Simulation summary

Compound; Method; dTS(Cl-Si), breaking bond [angstrom]; ν‡ (magnitude of the imaginary frequency, fixed slab) [cm-1]; Total net Bader charge of the adsorbed species in the TS geometry [e]; Change in forward activation energy on including zero-point energy [eV]
SiClI2* dissociation to SiI2* + Cl* on the NiSi(111) surface exposing both Ni and Si; rev-vdW-DF2; 2.77; 30; -0.43; -0.01
SiCl3* dissociation to SiCl2* + Cl* on the CoSi(100) surface exposing both Co and Si; rev-vdW-DF2; 2.69; 86; -0.39; -0.01